DFT results

1. Fe₄Ti₃Si in Im-3m, no. 229: r²SCAN atomic volume 12.0 Å³/atom
2. LiZnSeH in R-3m: r²SCAN atomic volume 16.1 Å³/atom
3. Sc₂RuNi in Fm-3m, no. 225: r²SCAN atomic volume 16.0 Å³/atom
4. Ti₂Ni₃ in Cmcm, no. 63, [100] axis strained uniaxially by +1%: MACE-MPA-0 (machine-learned potential) atomic volume 13.0 Å³/atom
5. Eu2SnSeTe2 in Imm2: SevenNet-0 (machine-learned potential) atomic volume 33.3 Å³/atom
6. Mg4ZnSeTe4 in Cm, +1.5% biaxial strain in the (001) plane: r²SCAN atomic volume 31.5 Å³/atom
7. Nb₂Mo₅ in I4/mmm, no. 139: HSE atomic volume 16.0 Å³/atom
8. KAg₃ZrSe₂S₂ in Cmm2, no. 35: GGA-PBEsol atomic volume 26.5 Å³/atom
9. Ba₂PtNiSb₂ in P-6m2, no. 187: HSEsol atomic volume 28.1 Å³/atom
10. MoPd₇ in P-6m2, no. 187: GGA-PBEsol atomic volume 14.6 Å³/atom
11. ordered GeS₀.₂Se₀.₆Te₀.₂ in R3m, no. 160, R3m site ordering, fraction of unlike pairs = 29%: GGA-PBEsol atomic volume 22.2 Å³/atom
12. AlWTiHf₂N₅ in Imm2, no. 44, [010] axis strained uniaxially by -2%: GGA-PBEsol atomic volume 10.0 Å³/atom